Simulation summary

Within PBE+D3(BJ), SiGeN2O (space group P21) (remark: doubtful: it includes the strain energy of another functional's geometry) is found to have an enthalpy of mixing ΔH_mix from the Cmc21 end members Si2N2O and Ge2N2O of 2.992 meV per atom.

Si3GeN4O2 (space group P1) was studied in DFT (PBEsol), where its enthalpy of mixing ΔH_mix from the Cmc21 end members Si2N2O and Ge2N2O equals 1.748 meV per atom.